Relaxed structures from a DFT study of these cases:
- H2 adsorbed on amorphous WO3 with 4.1 OH per nm² (a model of tungsten's native oxide), carrying the product of O-H* + Mo(cht)(CO)3 → O-Mo(CO)3(cht·H)*
- the reaction Mo(CO)3(cht·H)* + H2 → MoH(CO)3(cht·H)* + H* (with that H on an atom that held the fragment) on amorphous WO3 with 4.1 OH per nm² (a model of tungsten's native oxide), carrying the product of O-H* + Mo(cht)(CO)3 → O-Mo(CO)3(cht·H)*
- the reaction Mo(CO)3(cht·H)* + H2 → MoH(CO)3* + cht·H2 on amorphous WO3 with 4.1 OH per nm² (a model of tungsten's native oxide), carrying the product of O-H* + Mo(cht)(CO)3 → O-Mo(CO)3(cht·H)*
- the reaction Mo(CO)3(cht·H)* + H2 → Mo(CO)2(cht·H)(H2)* + CO on amorphous WO3 with 4.1 OH per nm² (a model of tungsten's native oxide), carrying the product of O-H* + Mo(cht)(CO)3 → O-Mo(CO)3(cht·H)*

They can include metastable forms and reference structures, such as a clean host or a free molecule. Learned potentials proposed many of the starting structures, and made any amorphous part.

A slab (C9H16MoO77W24), relaxed in r2SCAN+rVV10 with the first 41 atoms held:
127
Lattice="13 0 0 -6.5 11.2583 0 0 0 30" pbc="T T F"
O 9.265 6.312 6
O 4.03 7.802 6.834
O 5.082 1.396 6.901
O 6.802 7.093 6.996
W 8.525 6.497 7.505
O 9.619 2.319 7.848
W 5.19 7.299 7.954
O -4.59 11.031 8.09
O 8.461 4.839 8.161
O -3.351 7.589 8.39
W 5.209 1.922 8.495
O -0.436 8.037 8.542
O 4.078 3.421 8.591
O 6.772 2.964 8.651
O 0 2.267 8.779
O 4.562 5.848 8.786
O 1.914 5.646 9.039
W 8.707 3.062 9.056
O 5.324 8.605 9.173
O 6.236 0.538 9.312
O -2.498 9.728 9.434
O 3.776 1.086 9.534
O 7.17 6.813 9.628
W -1.751 8.041 9.59
W 3.144 4.679 9.686
W -3.952 10.958 9.659
O -5.116 9.355 10.006
O -2.032 6.262 10.066
O 8.383 1.628 10.191
O 9.856 3.882 10.182
O 2.038 3.284 10.321
W 0.402 2.379 10.408
O 1.269 0.734 10.642
W 6.707 8.163 10.662
O -0.513 4.042 10.75
W 7.045 0.512 11.014
O 11.819 1.503 11.228
O 2.555 7.682 11.188
O 1.342 10.29 11.179
O 3.686 5.254 11.292
O -0.996 8.367 11.286
O 5.686 9.823 11.351
W -1.939 4.92 11.475
O 5.26 7.284 11.631
O 5.375 0.205 11.747
O -3.495 10.403 11.779
O 9.216 5.734 11.97
O 7.71 7.867 12.2
W 5.102 11.24 12.223
O -1.006 6.115 12.441
W 3.582 7.039 12.362
O 7.279 1.651 12.533
O 3.231 1.684 12.67
O 3.448 10.981 12.727
O 10.619 3.778 12.812
O 0.639 2.857 12.897
W 3.882 0.141 12.959
W -0.717 8.168 13.158
W 8.774 6.776 13.342
O -2.733 7.739 13.318
O 1.002 8.671 13.382
O 2.392 5.991 13.474
O 3.58 8.448 13.58
O 12.564 0.03 13.689
O -1.363 9.705 13.662
O 7.248 5.846 14.029
O 4.66 5.855 14.119
O 5.313 0.911 14.233
W 6.804 1.881 14.331
O 6.064 3.458 14.366
O 8.608 2.906 14.461
W 2.418 9.768 14.465
O -3.694 10.887 14.54
O 1.446 11.256 14.474
W 0.716 3.254 14.578
O 9.717 5.534 14.573
O 2.591 3.495 14.797
W 10.14 3.726 14.838
O -0.916 4.057 14.846
H -1.408 6.508 14.805
O -0.657 7.126 14.798
O 8.224 8.174 14.84
O 10.879 1.819 14.896
W 3.094 5.314 15.119
H 0.479 5.853 15.31
O 3.978 10.457 15.347
W 6.111 5.456 15.444
O 0.412 1.759 15.51
O 1.095 5.102 15.488
W -4.63 9.763 15.62
W 11.776 0.488 15.738
O 1.83 8.982 15.88
O 6.738 10.436 16.084
O 4.458 4.671 16.191
H 2.32 7.548 16.223
O 7.042 1.76 16.253
O 2.897 6.733 16.253
O 6.171 6.908 16.324
H 7.497 0.991 16.612
H 7.236 3.457 16.573
O 10.095 3.889 16.613
O 7.177 4.439 16.581
H -1.82 6.174 16.879
H -2.622 6.282 17.028
O -3.738 9.523 17.053
O 11.442 0.852 17.367
O 0.556 3.426 17.924
C -0.444 3.991 17.953
H 8.846 2.561 18.111
Mo -2.128 4.959 18.304
H 7.798 5.876 18.358
C -0.753 6.259 18.85
H 6.974 3.777 19.014
C 8.426 5.326 19.048
O 0.099 6.989 19.094
C 8.883 2.809 19.174
H 10.952 2.21 19.454
C 7.941 3.963 19.48
C 10.309 3.079 19.56
H 8.56 1.905 19.707
H -3.61 7.125 19.675
C 9.352 6.044 19.766
C -2.197 4.06 20.434
C -2.588 5.426 20.505
H 7.777 4.001 20.563
H -1.253 3.845 20.925
H -1.974 6.067 21.126

A slab (C10H16MoO78W24), relaxed in r2SCAN+rVV10 with the first 41 atoms held:
129
Lattice="13 0 0 -6.5 11.2583 0 0 0 30" pbc="T T F"
O 9.265 6.312 6
O 4.03 7.802 6.834
O 5.082 1.396 6.901
O 6.802 7.093 6.996
W 8.525 6.497 7.505
O 9.619 2.319 7.848
W 5.19 7.299 7.954
O -4.59 11.031 8.09
O 8.461 4.839 8.161
O -3.351 7.589 8.39
W 5.209 1.922 8.495
O -0.436 8.037 8.542
O 4.078 3.421 8.591
O 6.772 2.964 8.651
O 0 2.267 8.779
O 4.562 5.848 8.786
O 1.914 5.646 9.039
W 8.707 3.062 9.056
O 5.324 8.605 9.173
O 6.236 0.538 9.312
O -2.498 9.728 9.434
O 3.776 1.086 9.534
O 7.17 6.813 9.628
W -1.751 8.041 9.59
W 3.144 4.679 9.686
W -3.952 10.958 9.659
O -5.116 9.355 10.006
O -2.032 6.262 10.066
O 8.383 1.628 10.191
O 9.856 3.882 10.182
O 2.038 3.284 10.321
W 0.402 2.379 10.408
O 1.269 0.734 10.642
W 6.707 8.163 10.662
O -0.513 4.042 10.75
W 7.045 0.512 11.014
O 11.819 1.503 11.228
O 2.555 7.682 11.188
O 1.342 10.29 11.179
O 3.686 5.254 11.292
O -0.996 8.367 11.286
O 5.679 9.821 11.34
W -1.939 4.918 11.484
O 5.266 7.283 11.633
O 5.376 0.203 11.744
O -3.494 10.402 11.775
O 9.226 5.747 11.997
O 7.722 7.882 12.211
W 5.089 11.237 12.21
O -1.001 6.115 12.438
W 3.583 7.038 12.361
O 7.275 1.656 12.53
O 3.229 1.694 12.637
O 3.435 10.977 12.716
O 10.623 3.784 12.825
W 3.878 0.154 12.948
O 0.62 2.866 12.903
W -0.71 8.172 13.151
O 1.011 8.691 13.343
W 8.776 6.792 13.364
O -2.705 7.716 13.364
O 2.385 5.992 13.475
O 3.584 8.446 13.574
O 12.554 0.026 13.672
O -1.366 9.705 13.66
O 7.239 5.878 14.035
O 4.654 5.849 14.112
O 5.301 0.926 14.222
W 6.798 1.89 14.327
O 6.068 3.472 14.365
W 2.393 9.764 14.44
O 8.605 2.897 14.463
O -3.718 10.919 14.516
O 1.428 11.256 14.468
W 0.703 3.249 14.586
O 9.688 5.51 14.603
O 2.581 3.485 14.793
O -0.56 7.132 14.781
O 10.874 1.811 14.862
W 10.13 3.723 14.867
O -0.929 4.052 14.884
H -1.352 6.581 14.892
O -4.716 8.175 14.902
W 3.086 5.304 15.113
H 0.488 5.852 15.306
O 3.952 10.453 15.335
W 6.1 5.473 15.444
O 0.406 1.744 15.502
O 1.092 5.091 15.5
W -4.644 9.806 15.618
W 11.752 0.476 15.709
O 1.807 8.96 15.845
O 6.691 10.411 16.037
O 7.026 1.757 16.247
O 4.453 4.668 16.186
O 2.892 6.725 16.247
H 2.311 7.537 16.194
O 6.137 6.925 16.325
H 7.482 0.986 16.6
H 7.244 3.487 16.557
O 7.18 4.467 16.583
O 10.072 3.803 16.651
O -2.459 7.35 16.831
O -3.8 9.712 17.091
O 11.43 0.841 17.344
C -2.346 6.35 17.368
H 2.063 10.564 17.842
O 0.553 3.32 17.914
H 2.617 11.059 17.903
H 8.712 2.394 17.969
C -0.476 3.81 18.019
Mo -2.206 4.699 18.506
H 7.806 5.706 18.568
H 6.84 3.597 18.894
C 8.673 2.5 19.056
C 8.371 5.037 19.205
C -0.825 5.873 19.258
H 8.247 1.559 19.429
H 10.67 1.716 19.379
C 7.78 3.666 19.439
C 10.069 2.598 19.576
O 0.017 6.563 19.625
C 9.282 5.604 20.07
H -3.639 6.683 20.147
C 10.605 3.465 20.515
H 7.544 3.588 20.506
C -2.71 4.844 20.739
H -1.465 3.152 20.98
H -2.087 5.363 21.457

A slab (C10H16MoO78W24), relaxed in r2SCAN+rVV10 with the first 41 atoms held:
129
Lattice="13 0 0 -6.5 11.2583 0 0 0 30" pbc="T T F"
O 9.265 6.312 6
O 4.03 7.802 6.834
O 5.082 1.396 6.901
O 6.802 7.093 6.996
W 8.525 6.497 7.505
O 9.619 2.319 7.848
W 5.19 7.299 7.954
O -4.59 11.031 8.09
O 8.461 4.839 8.161
O -3.351 7.589 8.39
W 5.209 1.922 8.495
O -0.436 8.037 8.542
O 4.078 3.421 8.591
O 6.772 2.964 8.651
O 0 2.267 8.779
O 4.562 5.848 8.786
O 1.914 5.646 9.039
W 8.707 3.062 9.056
O 5.324 8.605 9.173
O 6.236 0.538 9.312
O -2.498 9.728 9.434
O 3.776 1.086 9.534
O 7.17 6.813 9.628
W -1.751 8.041 9.59
W 3.144 4.679 9.686
W -3.952 10.958 9.659
O -5.116 9.355 10.006
O -2.032 6.262 10.066
O 8.383 1.628 10.191
O 9.856 3.882 10.182
O 2.038 3.284 10.321
W 0.402 2.379 10.408
O 1.269 0.734 10.642
W 6.707 8.163 10.662
O -0.513 4.042 10.75
W 7.045 0.512 11.014
O 11.819 1.503 11.228
O 2.555 7.682 11.188
O 1.342 10.29 11.179
O 3.686 5.254 11.292
O -0.996 8.367 11.286
O 5.678 9.821 11.338
W -1.939 4.918 11.485
O 5.267 7.284 11.634
O 5.376 0.203 11.743
O -3.494 10.402 11.773
O 9.225 5.744 11.998
O 7.724 7.881 12.211
W 5.089 11.236 12.21
O -1 6.115 12.44
W 3.583 7.04 12.362
O 7.273 1.659 12.527
O 3.228 1.696 12.635
O 3.436 10.978 12.716
O 10.623 3.783 12.825
W 3.877 0.156 12.946
O 0.618 2.87 12.902
W -0.713 8.171 13.153
O 1.009 8.688 13.349
W 8.773 6.79 13.364
O -2.706 7.712 13.366
O 2.383 5.992 13.473
O 3.58 8.446 13.576
O 12.558 0.023 13.67
O -1.37 9.704 13.656
O 7.235 5.879 14.033
O 4.65 5.852 14.111
O 5.301 0.926 14.218
W 6.797 1.895 14.324
O 6.065 3.476 14.362
W 2.391 9.765 14.445
O 7.927 -0.001 14.466
O 8.603 2.893 14.466
O -3.717 10.919 14.513
W 0.701 3.252 14.586
O 9.682 5.504 14.606
O 2.579 3.488 14.796
O -0.567 7.14 14.79
O 10.876 1.808 14.857
W 10.129 3.721 14.869
O -0.932 4.05 14.888
H -1.369 6.608 14.92
O -4.715 8.173 14.901
W 3.081 5.308 15.112
H 0.481 5.857 15.301
O 3.953 10.451 15.335
W 6.096 5.476 15.443
O 0.409 1.743 15.498
O 1.088 5.097 15.495
W -4.639 9.803 15.615
W 11.756 0.473 15.701
O 1.802 8.971 15.855
O 6.695 10.408 16.034
O 7.011 1.756 16.246
O 4.45 4.673 16.186
O 2.887 6.731 16.245
H 2.305 7.541 16.198
O 6.134 6.928 16.322
H 7.413 0.955 16.599
H 7.246 3.49 16.559
O 7.178 4.469 16.579
O 10.073 3.787 16.654
O -2.491 7.301 16.869
O -3.791 9.709 17.086
O 11.445 0.838 17.338
C -2.378 6.307 17.415
H 8.798 2.277 17.93
O 0.561 3.335 17.911
C -0.475 3.807 18.03
H 2.476 10.143 18.187
H 3.043 10.624 18.218
Mo -2.222 4.646 18.536
H 7.753 5.55 18.604
H 6.869 3.397 18.842
C 8.736 2.36 19.018
C 8.337 4.884 19.227
C -0.877 5.834 19.329
H 8.339 1.396 19.364
H 10.751 1.639 19.359
C 7.794 3.486 19.409
C 10.119 2.496 19.563
O -0.056 6.538 19.72
C 9.221 5.461 20.112
H -3.743 6.541 20.214
H 7.535 3.371 20.467
C 10.617 3.365 20.52
C 10.254 4.727 20.768
H -1.446 3.074 20.987
H -2.148 5.253 21.502

A slab (C10H14MoO78W24), relaxed in r2SCAN+rVV10 with the first 41 atoms held:
127
Lattice="13 0 0 -6.5 11.2583 0 0 0 30" pbc="T T F"
O 9.265 6.312 6
O 4.03 7.802 6.834
O 5.082 1.396 6.901
O 6.802 7.093 6.996
W 8.525 6.497 7.505
O 9.619 2.319 7.848
W 5.19 7.299 7.954
O -4.59 11.031 8.09
O 8.461 4.839 8.161
O -3.351 7.589 8.39
W 5.209 1.922 8.495
O -0.436 8.037 8.542
O 4.078 3.421 8.591
O 6.772 2.964 8.651
O 0 2.267 8.779
O 4.562 5.848 8.786
O 1.914 5.646 9.039
W 8.707 3.062 9.056
O 5.324 8.605 9.173
O 6.236 0.538 9.312
O -2.498 9.728 9.434
O 3.776 1.086 9.534
O 7.17 6.813 9.628
W -1.751 8.041 9.59
W 3.144 4.679 9.686
W -3.952 10.958 9.659
O -5.116 9.355 10.006
O -2.032 6.262 10.066
O 8.383 1.628 10.191
O 9.856 3.882 10.182
O 2.038 3.284 10.321
W 0.402 2.379 10.408
O 1.269 0.734 10.642
W 6.707 8.163 10.662
O -0.513 4.042 10.75
W 7.045 0.512 11.014
O 11.819 1.503 11.228
O 2.555 7.682 11.188
O 1.342 10.29 11.179
O 3.686 5.254 11.292
O -0.996 8.367 11.286
O 5.679 9.82 11.336
W -1.939 4.917 11.485
O 5.267 7.284 11.635
O 5.376 0.203 11.742
O -3.495 10.403 11.772
O 9.226 5.744 11.998
O 7.724 7.881 12.21
W 5.09 11.236 12.209
O -1 6.115 12.441
W 3.583 7.04 12.362
O 7.271 1.663 12.525
O 3.227 1.697 12.635
O 3.437 10.977 12.714
O 10.623 3.783 12.825
W 3.876 0.157 12.945
O 0.617 2.87 12.903
W -0.715 8.169 13.155
W 8.772 6.789 13.364
O -2.706 7.711 13.366
O 1.007 8.686 13.357
O 2.381 5.992 13.471
O 3.576 8.445 13.577
O 12.561 0.023 13.668
O -1.37 9.705 13.654
O 7.233 5.88 14.031
O 4.648 5.853 14.11
O 5.301 0.928 14.216
W 6.795 1.898 14.322
O 6.063 3.478 14.359
W 2.389 9.766 14.445
O 7.928 0.003 14.463
O 8.602 2.893 14.466
O -3.716 10.919 14.513
W 0.7 3.253 14.586
O 9.68 5.503 14.608
O 2.578 3.491 14.796
O -0.574 7.143 14.795
O 10.876 1.807 14.855
W 10.129 3.719 14.871
O -0.933 4.052 14.887
H -1.377 6.614 14.93
O -4.715 8.172 14.9
W 3.078 5.311 15.111
H 0.477 5.858 15.302
O 3.958 10.449 15.325
W 6.093 5.478 15.441
O 0.408 1.746 15.5
O 1.085 5.099 15.494
W -4.637 9.803 15.614
W 11.756 0.471 15.699
O 1.809 8.988 15.867
O 6.699 10.409 16.034
O 7.007 1.759 16.244
O 4.447 4.677 16.186
O 2.884 6.736 16.24
H 2.303 7.546 16.204
O 6.131 6.932 16.319
H 7.398 0.953 16.595
H 7.244 3.494 16.558
O 7.176 4.472 16.578
O 10.075 3.78 16.655
O -2.511 7.28 16.889
O -3.787 9.707 17.084
O 11.439 0.827 17.335
C -2.395 6.287 17.437
H 8.863 2.22 17.908
O 0.572 3.349 17.911
C -0.468 3.811 18.036
Mo -2.225 4.622 18.551
H 7.728 5.456 18.621
H 6.898 3.279 18.817
C 8.79 2.284 18.996
C 8.325 4.796 19.237
H 8.415 1.306 19.327
H 10.816 1.609 19.349
C 7.817 3.382 19.394
C -0.899 5.82 19.36
C 10.164 2.449 19.555
O -0.089 6.53 19.762
C 9.193 5.386 20.13
H 9.203 6.466 20.241
H 7.55 3.246 20.447
C 10.637 3.32 20.524
C 10.243 4.672 20.781
H -1.422 3.046 20.992
H -2.173 5.205 21.521

A slab (C10H14MoO78W24), relaxed in r2SCAN+rVV10 with the first 41 atoms held:
127
Lattice="13 0 0 -6.5 11.2583 0 0 0 30" pbc="T T F"
O 9.265 6.312 6
O 4.03 7.802 6.834
O 5.082 1.396 6.901
O 6.802 7.093 6.996
W 8.525 6.497 7.505
O 9.619 2.319 7.848
W 5.19 7.299 7.954
O -4.59 11.031 8.09
O 8.461 4.839 8.161
O -3.351 7.589 8.39
W 5.209 1.922 8.495
O -0.436 8.037 8.542
O 4.078 3.421 8.591
O 6.772 2.964 8.651
O 0 2.267 8.779
O 4.562 5.848 8.786
O 1.914 5.646 9.039
W 8.707 3.062 9.056
O 5.324 8.605 9.173
O 6.236 0.538 9.312
O -2.498 9.728 9.434
O 3.776 1.086 9.534
O 7.17 6.813 9.628
W -1.751 8.041 9.59
W 3.144 4.679 9.686
W -3.952 10.958 9.659
O -5.116 9.355 10.006
O -2.032 6.262 10.066
O 8.383 1.628 10.191
O 9.856 3.882 10.182
O 2.038 3.284 10.321
W 0.402 2.379 10.408
O 1.269 0.734 10.642
W 6.707 8.163 10.662
O -0.513 4.042 10.75
W 7.045 0.512 11.014
O 11.819 1.503 11.228
O 2.555 7.682 11.188
O 1.342 10.29 11.179
O 3.686 5.254 11.292
O -0.996 8.367 11.286
O 5.675 9.842 11.323
W -1.941 4.913 11.476
O 5.272 7.298 11.643
O 5.376 0.199 11.734
O -3.492 10.397 11.769
O 9.221 5.744 12.015
O 7.736 7.872 12.201
W 5.104 11.24 12.223
W 3.581 7.049 12.366
O 7.274 1.678 12.507
O -1.01 6.111 12.452
O 3.219 1.695 12.611
O 3.453 10.971 12.713
O 0.655 2.847 12.794
O 10.588 3.764 12.787
W 3.874 0.162 12.939
W -0.732 8.152 13.166
W 8.753 6.781 13.375
O -2.712 7.685 13.428
O 0.997 8.673 13.384
O 2.376 6.015 13.456
O 3.575 8.464 13.583
O -1.386 9.694 13.637
O 6.089 11.193 13.697
O 7.229 5.873 14.047
O 4.641 5.877 14.118
O 5.301 0.939 14.173
W 6.79 1.93 14.299
O 6.05 3.505 14.324
O 7.924 0 14.44
W 2.365 9.759 14.449
O 8.604 2.859 14.502
W 0.722 3.263 14.474
O -3.72 10.922 14.511
O 10.938 1.755 14.644
O 2.598 3.516 14.693
O -0.911 4.049 14.743
O 9.66 5.466 14.66
W 10.154 3.702 14.848
O -0.582 7.172 14.842
O 8.197 8.209 14.839
W 3.07 5.316 15.101
H -1.402 6.708 15.072
H 0.461 5.851 15.265
O 0.454 1.751 15.378
O 1.078 5.092 15.433
O 3.953 10.485 15.382
W 6.079 5.481 15.46
W 11.773 0.49 15.608
W -4.652 9.808 15.604
O 1.803 9.023 15.895
O 6.716 10.475 16.108
O 6.897 1.744 16.211
O 4.429 4.679 16.184
O 2.851 6.738 16.233
H 2.248 7.525 16.238
O 6.119 6.94 16.325
H 7.238 0.925 16.583
H 7.154 3.48 16.587
O 10.309 3.531 16.603
O 7.141 4.46 16.597
O -3.74 9.594 17.021
O 11.523 1.146 17.219
O 1.628 3.314 17.637
H 8.584 2.463 17.696
C 0.482 3.206 17.714
O -0.854 6.056 18.327
Mo -1.381 2.987 18.384
C -1.049 4.928 18.417
H 7.773 1.258 18.673
C 8.367 2.176 18.726
H 6.535 3.279 18.922
H 7.447 5.433 19.037
C 7.517 3.26 19.397
C 8.107 4.633 19.352
C 9.618 1.833 19.472
H 9.835 0.774 19.573
H -3.358 6.015 19.612
C 9.362 4.969 19.68
C -0.153 2.479 19.8
C 10.398 4.087 20.194
C 10.304 2.666 20.335
H 7.351 2.969 20.443
O 0.608 2.194 20.619
H -1.911 4.562 20.883
H 10.929 2.212 21.093
